We ran DFT (LDA) on S7Sn4Te (P3m1, trigonal) and found that its cell volume per atom is 22.8 Å^3/atom. When CdLa2MnO6 (R-3, rhombohedral) is calculated with MACE-MPA-0 (machine-learned potential), the cell volume per atom is 13.3 Å^3/atom. We ran DFT (r2SCAN) on Co2NiSi2 (R3m, rhombohedral) and found that its cell volume per atom is 10.5 Å^3/atom. When CrMg3 (I4/mmm, tetragonal) is calculated with HISS, the cell volume per atom is 21.5 Å^3/atom. We ran DFT (PBEsol) on BaGe7P10 (P1) and found that its cell volume per atom is 21.5 Å^3/atom. When MoSe4Sn (Cm, monoclinic) (pressure: 4 GPa) is calculated with r2SCAN+rVV10, the cell volume per atom is 21.6 Å^3/atom. We ran WC on BiBr6CdRb (P312, trigonal) (remark: doubtful: it relaxed to a cell whose proportions differ from the given one's by over 8%) and found that its cell volume per atom is 35.6 Å^3/atom. We ran r2SCAN+D3(BJ) on C3H6N10Se3 (P1, triclinic) (pressure: 2 GPa) and found that its cell volume per atom is 10.9 Å^3/atom.